Simulation summary

Calculations on a neutral C interstitial in Au5Ag in P4/mmm (24-atom cell, Ag-rich) with HSE06 (remark: doubtful: it includes the strain energy of another functional's geometry) yield a defect formation enthalpy ΔH_f of 4.78 eV.

Calculations on W5Mo2 in R-3m with rMS-RPBEl yield a near-Fermi-level density of states (DOS, window half-width ≈ 0.4 eV) of 0.509 states/eV per atom.

Calculations on neutral V_Si (next to 3 Pt) in Mg4IrPtSi2 in P-6m2 (32-atom cell) with PBEsol yield a near-Fermi-level density of states (DOS, window half-width ≈ 0.4 eV) of 0.277 states/eV per atom.

Calculations on neutral Cu_i in CuMn5S8 in F-43m (28-atom cell, from the pure elements) with r2SCAN (remark: doubtful: it includes the strain energy of another functional's geometry) yield a defect formation enthalpy ΔH_f of 1.53 eV.

With PBEsol, we obtain for neutral V_Be in Be2Hf in P6/mmm (36-atom cell, Hf-rich) a defect formation enthalpy ΔH_f of 1.47 eV.

Calculations on the (010) facet of Au4InSn2 in Pbam (10.4 Å film) with PBEsol yield a near-Fermi-level density of states (DOS, window half-width ≈ 0.2 eV) of 0.362 states/eV per atom.

Calculations on TaWSe3Te in P3m1 with HSE12s yield a near-Fermi-level density of states (DOS, window half-width ≈ 0.4 eV) of 0.339 states/eV per atom.

Calculations on the (101) facet of HfZr2Ga2 in P4/mbm (11.5 Å film) with PBEsol yield a near-Fermi-level density of states (DOS, window half-width ≈ 0.2 eV) of 1.017 states/eV per atom.

Calculations on Sb_As in Fr3Cu3As2 in R-3m (1 in 8) with PBEsol yield a ΔE_sub of 0.22 eV.

With PET-MAD-S 1.6 (machine-learned potential), we obtain for the (101) surface of Mg3Au2In in P4/mmm (6.3 Å film) a surface energy σ of 0.94 J m-2.

With r²SCAN+D3(BJ), we obtain for AlGa3Te2SSe in Cm a directional harmonic mean hole mass ⟨1/m_h*⟩⁻¹ of 0.383 mₑ.

With TASK, we obtain for Ta substituting for Hf in Hf2Pd9Sn in P4/mmm (1 in 4) a near-Fermi-level density of states (DOS, window half-width ≈ 0.4 eV) of 0.274 states/eV per atom.

Calculations on YLuLa6O2 in Pmma with r²SCAN+D3(BJ) yield an enthalpy of formation of -1.26 eV atom⁻¹.

When SrSeO3 (phase not stated) is measured, the formation enthalpy is -250.4 kcal/mol (298 K). With LDA, we obtain for SrSeO3 in P2_1/m (remark: doubtful: it includes the strain energy of another functional's geometry) an enthalpy of formation of -2.22 eV atom⁻¹.

With r2SCAN, we obtain for Mo3Se3I in R-3 a near-Fermi-level density of states (DOS, window half-width ≈ 0.4 eV) of 0.485 states/eV per atom.

With PBEsol, we obtain for the (100) facet of Sr2PbGe2 in Cmmm (6.0 Å film) a surface energy σ of 0.81 J m-2.